DFT results

1. Mg₂CoV₂O₈ in Cmce, No. 64: r²SCAN+U, at 300 K with vibrations volume at 300 K with vibrations by r2SCAN+U 11.15 Å³ per atom